Within r2SCAN meta-GGA, cubic Sc3InO (scandium indium oxide) (Pm-3m, #221) is found to have a lattice constant a of 4.443 Å, a ρ of 5.029 g/cm^3 and a mean NN distance of 2.406 Å. tetragonal ordered Mg0.5Cd0.5Te (P-4m2, #115) was studied in GLLB-SC, where its orientationally averaged effective hole mass (harmonic average) equals 0.366 m_e.